SOGGA run on Ti3Cu [P4/mmm] (remark: doubtful: it includes the strain energy of another functional's geometry) finished: E_f = -0.06 eV atom⁻¹
PBEsol+D3(BJ) run on Sb6 Se4 Te5 [C2/m], free-standing 2D crystal, 1 layer finished: electron affinity χ = 4.70 eV